Simulation summary

When SrMgAsF(101) surface (P4/nmm, tetragonal) (Sr termination above MgF, from the bulk band edges) is calculated with HSE06, the ionization potential is 3.39 eV.